First-principles data

Crystal  Space group  Case  Functional  Result
tetragonal Cs$_{2}$MgCl$_{4}$  I4/mmm  (001) surface, 8.4 Å slab  DFT (LDA)  valence band maximum below the vacuum level 5.8 eV
beta-Y$_{2}$Si$_{2}$O$_{7}$  -  Cr-on-Si substitution, doped with 10% chromium  HSE12  computed largest energy gap near the Fermi level 4.902 eV; computed occupied-unoccupied gap 4.902 eV; net spin magnetic moment per cell 2 μ_B; maximum spin magnetic moment on a single atom 1.631 μ_B
orthorhombic Rb$_{2}$NiAs$_{2}$  Cmcm  (100) surface, 6.8 Å slab  DFT-HSE06  computed E$_{gap}$ 1.2 eV
BaSrAg6In  P3m1  -  DFT (LDA)  density of electronic states g(E) within roughly 0.4 eV on either side of the Fermi level 0.428 states/eV per atom